Computed values

* Cu (Fm-3m), F-P pair (F on Cu's site and P on Cu's site), 108-site supercell, 3.22 Å apart, on lattice sites 3.57 Å apart, sharing 4 host neighbours: r²SCAN shortest P-Cu distance 2.52 Å, displacement of P off the lattice site 0.01 Å
* monoclinic Ga2O3, oxygen-site arsenic, Wyckoff position 4i, 3-fold coordinated by Ga, average bond length 1.87 Å: DD-RSH-CAM distance from the As atom to its nearest neighbour, O (charge +5) 1.77 Å, displacement of the As atom from the lattice site (charge +5) 1.56 Å, distance from the As atom to its nearest neighbour, O (charge +1) 1.88 Å, displacement of the As atom from the lattice site (charge +1) 0.48 Å, distance from the As atom to its nearest neighbour, Ga (charge -1) 2.24 Å, displacement of the As atom from the lattice site (charge -1) 0.61 Å
* Ir(111)-(2×2) with 0.25 ML of O in fcc sites, Cl atom (bonded to Ir of the surface; accepting an H bond from O) of reacted SiHCl3 (split into Cl2Si (on Ir and O), H (on O) and Cl (on Ir)), at a coverage of 0.98/nm²: PBEsol ΔSCF on r2SCAN+rVV10 geometries (remark: its lab check passed, but had no case like this; other products may be lower) core-level Cl 2p3/2 binding energy (from the Fermi level, calibrated to one measured line) 197.49 eV
* low-density amorphous structure of InGaZnO4 at 5.53 grams per cubic centimetre, Ga atom (bonded to 4 O; 3.80 Å from the defect) at interstitial H (charge -1; as H on metal; nearest metals Zn at 1.7 Å, Zn at 1.7 Å, Ga at 3.3 Å, Zn at 3.5 Å and In at 3.7 Å): r²SCAN (remark: such values missed their lab check; a learned potential made the glass; usually not the lowest form at this charge) quadrupole coupling C_Q of ⁷¹Ga -11.1 MHz, field-gradient asymmetry η 0.25
* tetragonal (P42/nmc) phase of HfO2 doped with Cd on 9.38% of cation sites, with 4.69% of the O sites vacant for charge compensation, relaxed lattice parameters and positions (zero stress), one Hf29Cd3O61 SQS, no configurational averaging: PBEsol (remark: the same calculation in r2SCAN+rVV10 missed its lab check; the tetragonal cell is distorted, and is tetragonal only on average) energy relative to the polar Pca21 phase -9.9 meV per formula unit
* gas-phase dissociative electron attachment e⁻ + Ga(vinyl) → Ga⁻ + C2H3: B2GP-PLYP-D3(BJ)//ωB97X-D3(BJ) (remark: not checked against measurements; an atom's spin-orbit lowering may be too small) thermochemical threshold energy at 0 K 2.90 eV
* gaseous SiBr2(CH3)2: PBE0-D3(BJ) dipole moment 2.40 D, HOMO energy -8.18 eV, calculated HOMO-LUMO gap 7.76 eV, zero-point energy 201.2 kJ/mol, standard entropy at 298 K 382 J/(mol K)
* the gas-phase reaction SbBr3 + H2O → SbBr2(OH) + HBr: ωB97M-V//PBE0-D3(BJ) (remark: not checked against measurements; the saddle lies below the separated products; the barrier from the reactants' complex may be much higher) activation enthalpy at 298 K (one step, from separated reactants) 47.8 kJ/mol, Gibbs energy of activation at 298 K and 1 bar (one step, from separated reactants) 89 kJ/mol, Gibbs energy of activation at 500 K and 1 bar (one step, from separated reactants) 119 kJ/mol, Gibbs energy of activation at 700 K and 1 bar (one step, from separated reactants) 148 kJ/mol
* the gas-phase reaction AlF3(PH3) → AlF3 + PH3: a collision-limit estimate on r2SCAN-D4//PBE0-D3(BJ) (remark: not checked against measurements) log10 of an upper bound on the high-pressure rate constant in s⁻¹ (200 °C) 7.3, log10 of an upper bound on the high-pressure rate constant in s⁻¹ (300 °C) 8.9, log10 of an upper bound on the high-pressure rate constant in s⁻¹ (400 °C) 10.1
* reaction CH* → C* + H* on Al/Sc-terminated Al3Sc(111) precovered with 14.6 N per nm², slab area 1.16 × 10⁻¹⁴ cm² per cell: r2SCAN+rVV10//rev-vdW-DF2 (remark: the same calculation in rev-vdW-DF2 missed its lab check on clean surfaces' barriers; the surface itself rearranges; the layer rearranges into a higher form than its reference, and a lower one may exist; the layer rearranges into a lower form than its reference; the layer has a lower arrangement that the search missed; the barrier may be too high, as the path starts above the reactants' lowest state; counts from the reactant's rearranged layer; may include a further rebuilding of the surface) reverse activation barrier from the separately adsorbed products 2.94 eV
* the gas-phase dissociation Sn(OtBu)4 → Sn(OtBu)3 + OtBu: B2GP-PLYP-D3(BJ)//ωB97X-D3(BJ) (remark: not checked against measurements) bond dissociation energy at 0 K 3.44 eV
* indium gallium oxide (amorphous, 3 In per 1 Ga), O atom (bonded to 3 In and 1 Ga at 1.91 to 2.36 Å), defect-free quenched configuration #2: r2SCAN with semicore states (remark: such values missed their lab check; a learned potential made the glass) quadrupole coupling C_Q of ¹⁷O -2.92 MHz
* θ-CuAl2 (I4/mcm), Cr on Cu's site: RPBE (remark: not checked against measurements) relaxation volume 3.1 Å³, local moment on the solute 2.1 μB, change in the total moment from the defect 2.5 μB, slope of the formation energy with tensile biaxial strain in the (001) plane -45 meV/%, slope of the formation energy with tensile strain under uniaxial stress along [100] -14 meV/%
* the reaction COOH* → CO2* + H* on Ru(10-11): harmonic transition-state theory on optB88-vdW//rev-vdW-DF2 (remark: the same calculation in rev-vdW-DF2 missed its lab check on barriers) log10 of the forward rate constant in s⁻¹ (200 °C) 6.4, log10 of the forward rate constant in s⁻¹ (300 °C) 7.7, log10 of the forward rate constant in s⁻¹ (400 °C) 8.6, log10 of the backward rate constant in s⁻¹ (300 °C, per site at unit coverages) 4.3
* a-BN (sp²), reaction B-N + H2 → B-H + H-N of one molecule with one B-N bond, TS, one representative scissile bond (originally 1.44 Å), attacked B centre bound to 3 N, leaving-group N bound to 3 B at 110° and 119° to the scissile bond: r2SCAN+rVV10 (remark: the glass is a bond-switching model; other bonds change too) Bader charge of the attacked B 2.21 e, Bader charge of the leaving N -2.08 e, Bader charge of the molecule's attacking H -0.44 e, Bader charge of the transferred H 0.28 e
* gaseous LaCl2(SMe)⁻, doublet, anion of: dichloro(methanethiolato)lanthanum: ωB97X-D3(BJ) La-Cl distance (center to ligand) 2.677 Å, La-S distance 2.718 Å, Cl-La-Cl angle 117 degrees, smallest Cl-La-S angle 111 degrees, largest Cl-La-S angle 115 degrees
* Σ11 (113)[1-10] symmetric tilt grain boundary in rock-salt TiN: LAK + Landauer transport (remark: the same calculation in r2SCAN missed its lab check on pure metals' clean boundaries) specific resistance 2.30 fΩ m², mean electron reflection probability 74.0 %, Landauer conductance per area 0.3221 ×10¹⁵ S/m²
* quartz (SiO2) (P3221), complex formed by an oxygen-site vacancy and silicon-site aluminum, charge 0, spin 1/2, about C1 symmetry, nucleus: O with 1 Si at 1.59 Å and 1 Al at 1.67 Å, 3.9 Å from the atom with the most spin: HSE06 (remark: this charge is never the stable one) net p spin on the atom (in its PAW sphere) 0.015 electrons
* CF4 on fluorinated monoclinic HfO2(001) with F_br at 7.6 nm⁻², undissociated, 0.95 molecules/nm²: rev-vdW-DF2//r2SCAN+rVV10 (remark: not checked against measurements; one of several forms of this termination; the surface is metastable, as it has a lower form) adsorption energy (negative if bound) -0.24 eV
* Sc/Nb-codoped ZrO2 in the antipolar Pbca phase, 12.5 cation% Sc and 12.5 cation% Nb, relaxed lattice parameters and positions (zero stress), one Zr24Sc4Nb4O64 SQS, no configurational averaging: r2SCAN+rVV10 mean Bader charge of Sc 2.13 e, mean Bader charge of Zr 2.69 e, mean Bader charge of Nb 2.88 e, mean Bader charge of O -1.32 e
* TiSi2 (Fddd), freestanding (001) thin film (t = 1.07 nm), axes a, b, c in increasing length, film of 5 atomic layers with an ordered F adsorbate layer of 5.1 atoms per nm² on top, conduction along [1-10] at 300 K: RPBE on rescaled r2SCAN geometries (remark: not checked against measurements; for the clean film: functionals differ widely on its moments) ratio to the clean film's ballistic conductance (along the same crystal direction) 0.956
* cuprostibite (Cu2Sb), at the r2SCAN equilibrium geometry: r2SCAN + Boltzmann transport with a constant relaxation time (remark: this method missed its lab check on Hall coefficients for a constant mean free path) ordinary weak-field Hall coefficient at 295 K (negative if electron-like) (field along a) 1.17 ×10⁻¹⁰ m³/C, ordinary weak-field Hall coefficient at 295 K (negative if electron-like) (field along c) 1.41 ×10⁻¹⁰ m³/C, ordinary weak-field Hall coefficient at 295 K (negative if electron-like) (averaged over directions) 1.25 ×10⁻¹⁰ m³/C
* bare Mo(110), Cl atom (bonded to Ta, and to Mo of the surface; one of 2 alike) of intact adsorbed TaCl5, coverage 0.89 per nm²: r2SCAN ΔSCF on r2SCAN+rVV10 geometries (remark: its lab check passed, but had no case like this; at best metastable, as a reacted form is lower) core-level Cl 2p3/2 binding energy (from the Fermi level, calibrated to one measured line) 198.89 eV
* COH* → OH* + C* on Al-terminated RuAl(100): harmonic transition-state theory on RPBE//rev-vdW-DF2 log10 of the forward rate constant in s⁻¹ (200 °C) 12.9, log10 of the forward rate constant in s⁻¹ (300 °C) 12.9, log10 of the forward rate constant in s⁻¹ (400 °C) 12.9, log10 of the backward rate constant in s⁻¹ (300 °C, per site at unit coverages) -1.4
* SiCl3CH3* → CH3* + SiCl3* on Si-terminated PtSi(011) (b < a < c): rev-vdW-DF2 C-Si distance in the transition state (breaking bond) 2.17 Å, magnitude of the transition state's imaginary frequency (rigid slab) 486 cm-1, net Bader charge on the adsorbate in the transition state -0.26 e, zero-point correction to the forward barrier -0.06 eV
* rutile-type TiO2 with 2 Ge substituted for Ti per 8 formula units, one SQS realization, zero-stress geometry, s.g. Cm: r2SCAN+rVV10 (remark: not checked against measurements) calculated band gap 2.08 eV
* the reaction CH3C(CH2)OH* → CH3C(CH)OH* + H* on Si-terminated MnP-type RhSi(011) (axes b < a < c): harmonic transition-state theory on rev-vdW-DF2 (remark: this method missed its lab check on barriers) log10 of the forward rate constant in s⁻¹ (200 °C) 7.2, log10 of the forward rate constant in s⁻¹ (300 °C) 8.2, log10 of the forward rate constant in s⁻¹ (400 °C) 9.0, log10 of the backward rate constant in s⁻¹ (300 °C, per site at unit coverages) 7.9, log10 of the reaction probability per collision from the gas (300 °C) -0.1
* bare Si(100) p(2×2) surface with tilted dimers, Cl atom (bonded to Si of the surface) of reacted SiH3Cl (split into SiH3 (on Si) and Cl (on Si)), at a coverage of 0.85/nm²: r2SCAN ΔSCF on r2SCAN+rVV10 geometries (remark: its lab check passed, but had no case like this; other products may be lower) core-level Cl 2p3/2 binding energy (from the vacuum level of the adsorbate-free surface, calibrated to one measured line) 204.02 eV
* hydroxylated m-ZrO2(-111) surface (4.5 bridging OH/nm²), reaction Ru(EtCp)2 → Ru(EtCp)* + EtCp* (Ru(EtCp)2 = bis(ethylcyclopentadienyl)ruthenium), supercell area 1.33 nm², p_gas = 10 Pa: transition-state theory on HSE06-D3(BJ)//r2SCAN+rVV10 (remark: r2SCAN+rVV10 missed its lab check on sticking probabilities; the saddle may be that of another motion; with estimated vibrations) log10 of the rate constant of the reaction from the adsorbed state in s⁻¹ (250 °C) -11.4
* breakdown of CHCHCCHCHC already adsorbed on cobalt (0001) into CHCCHCHC* and CH*: harmonic transition-state theory on RPBE//rev-vdW-DF2 log10 of the forward rate constant in s⁻¹ (200 °C) 3.7, log10 of the forward rate constant in s⁻¹ (300 °C) 5.4, log10 of the forward rate constant in s⁻¹ (400 °C) 6.6, log10 of the backward rate constant in s⁻¹ (300 °C, per site at unit coverages) 1.7
* 4H-SiC(0001) with each outermost Si capped by one OH, C atom (in C6H18HfN3; bonded to 3 H and N; one of 6 alike) of the adsorbed product of the step O-H* + Hf(NMe2)4 → O-Hf(NMe2)3* + HNMe2, at a coverage of 1.02/nm²: r2SCAN ΔSCF on r2SCAN+rVV10 geometries (remark: its lab check passed, but had no case like this; an idealized termination; the product may have lower forms) core-level C 1s binding energy (from the vacuum level of the adsorbate-free surface, calibrated to one measured line) 290.00 eV, core-level C 1s binding-energy shift (relative to the substrate's own line) 2.35 eV, initial-state part of the C 1s shift (relative to the substrate's own line) 0.50 eV, final-state (screening) part of the C 1s shift (relative to the substrate's own line) 1.85 eV
* 9R Li: r²SCAN (remark: not checked against measurements) squared Drude plasma energy (along a) 44.9 eV², squared Drude plasma energy (along c) 47.3 eV²